compound  symmetry  case  theory  remark  result
Ti3Te4  C2/m  -  PET-OMat-S (machine-learned potential)  -  volume 24.4 Å³/atom
elemental sulfur  Pm-3m  under 1.5 GPa  HSE06  doubtful  mean Fermi velocity 18.05 10⁵ m/s
SrMg2Sb2O8  R-3  ε_biax = +0.75% in the (0001) plane  PET-MAD-S 1.6 (machine-learned potential)  -  volume 13.4 Å³/atom
Co3Ge2S2  R-3m  -  MACE-MPA-0 (machine-learned potential)  -  formation energy -0.26 eV/atom
MgZnMo2N4  P-3m1  -  r²SCAN+rVV10  -  calculated band gap 0.87 eV
CaInVF6  P312  -1% strain applied along the [0001] axis  BLYP  -  calculated band gap 0.00 eV
Nb8Ta3AlMo4  Pm-3m  -  PBEsol  doubtful: two programs disagree under PBEsol  refractive index at 589 nm 3.142; extinction coefficient at 589 nm 3.935
HgGeBi2  I-42d  -  r2SCAN  -  density of states within about 0.2 eV of the Fermi level 0.147 states/eV per atom
MgCdCl2  C2/m  -  vdW-DF-C09  -  bulk modulus 29 GPa
Au2CuSn  Fm-3m  under 6 GPa  WC  -  density of states within about 0.2 eV of the Fermi level 0.263 states/eV per atom; mean Fermi velocity 9.444 10⁵ m/s
Ta3MoSe8  Imm2  +1% strain applied along the [100] axis  r²SCAN+D3(BJ)  -  longest distance from Mo to its first shell of neighbours 2.559 Å; mean transverse strain -0.206 %
CaPt2AlSi  P4/nmm  -  PET-MAD-S 1.6 (machine-learned potential)  -  elastic constant C44 45.91 GPa; Poisson's ratio (Hill average) 0.385; longitudinal speed of sound in a polycrystal 4.031 km/s; transverse speed of sound in a polycrystal 1.742 km/s; elastic Debye temperature 223.5 K
Zn7S3Se4  Imm2  ε_biax = +1% in the (001) plane  PBEsol  -  hole mass (harmonic mean over directions) 0.305 m_e; energy relative to the unstrained cell 0.942 meV/atom; mean in-plane stress, positive in tension 0.819 GPa
L12 PdCu3  Pm-3m  -  r²SCAN+SOC  -  formation energy -0.10 eV/atom
Ga2B2N3P  R3m  -  r2SCAN  -  lattice constant a 3.064 Å; lattice constant c 30.18 Å; density 4.752 g/cm³; mean distance to the nearest neighbour 1.724 Å
HfMo2Se4Te2  P3m1  -  HSE06  doubtful: it includes the strain energy of another functional's geometry  formation energy -0.75 eV/atom